DFT results

Crystal	Symmetry	Method	Largest atomic moment [μB]	Magnetisation [T]	Lead of parallel spins over the best other order [meV per magnetic atom]
rhombohedral MnFe$_2$VSb(PO$_4$)$_6$	R3	r2SCAN+U	4.39	0.13	-6